Calculated properties

the reaction AlH(CH3)2* → Al(CH3)2* + H* on Al-terminated θ-CuAl2(001) precovered with 2.2 dmap per nm², 1.83 nm² cell, dmap: 1-dimethylamino-2-propoxide by RPBE//rev-vdW-DF2 (remark: the surface itself rearranges; the top lies below the separated reactants or products) → E_a of the reverse step, with the products adsorbed apart as the reference -0.11 eV, saddle-point energy with respect to the gaseous reactant -0.01 eV
reaction NH* → H* + N* on Al/Co-terminated CoAl(110) precovered with 14.3 Al per nm², 0.91 nm² cell by r²SCAN+rVV10//rev-vdW-DF2 (remark: the same calculation in rev-vdW-DF2 missed its lab check on clean surfaces' barriers; the surface itself rearranges; the slab's lower magnetic state isn't used) → E_a of the reverse step, with the products adsorbed apart as the reference 1.77 eV